According to HSE12, RhSn2 (Cmce) (+2% uniaxial deformation along [100]) has an E_strained − E_unstrained of 3.654 meV atom⁻¹ and an applied uniaxial stress (σ > 0 for tension) of 3.093 GPa.